Computed values

Q: What does PBE give for Fe3PtNi2 (C2/m) (+1% biaxial strain in the (001) plane)?
A: The distance from Fe to its farthest first-shell neighbor is 2.657 Å and the out-of-plane strain ε_⊥ for the (001) orientation is -1.022 %.

Task: estimate the PBEsol result for GaAl3N4 (Pm) (+3.6% uniaxial strain along [100]).
Answer: distance from N to its farthest first-shell neighbor 1.970 Å and average lateral strain -0.867 %

Experimentally, Pd0.5Co0.5 (alloy) has a band gap of 0 eV (metallic, no gap).
Task: estimate the SCAN result for CoPd (No. 25) (spins alternating (010) planes).
Answer: calculated electronic band gap 0.00 eV

Q: What does vdW-DF-cx give for MgZn4S3Se2 (R3m) (-0.8% biaxial strain in the (0001) plane)?
A: The effective mass of electrons is 0.15 m₀.